Computed values

K2TiN2 in P-3m1, +2.4% biaxial strain in the (0001) plane by optB86b-vdW => density of states within about 0.2 eV of the Fermi energy 0.490 states/eV per atom
ScPt2Ag in P4/mmm by PET-MAD-S 1.6 (machine-learned potential) => G_Hill 66.02 GPa, VRH-averaged elastic modulus E 173.2 GPa, second-order elastic constant C11 215.1 GPa, second-order elastic constant C12 114.9 GPa, second-order elastic constant C13 120.6 GPa, second-order elastic constant C33 241.0 GPa
Mg2Zn2SeTe3 in P-4m2 by GW (G0W0@HSE06) => theoretical min. direct gap 3.138 eV, median optical transition energy E_med 6.378 eV
VPt7Ge2 in I4/mmm by MS-B86bl => density of states within about 0.2 eV of the Fermi energy 0.574 states/eV per atom, near-EF spin polarization 21.46 %, maximum spin magnetic moment on a single atom 1.297 μ_B
NbPt in R-3m by r²SCAN => cell volume per atom 16 Å³ per atom
V2Re2STe7 in P3m1 by TASK => density of states within about 0.4 eV of the Fermi energy 0.389 states/eV per atom, near-EF spin polarization 75.76 %, maximum spin magnetic moment on a single atom 1.788 μ_B
C16H10ZnN4O2 in P-1 by rVV10 => orientationally averaged effective hole mass (harmonic average) 2.591 m_e
Nb2Fe3Al in P4/mmm by LDA => density of states within about 0.2 eV of the Fermi energy 0.793 states/eV per atom, near-EF spin polarization 52.87 %, maximum spin magnetic moment on a single atom 0.862 μ_B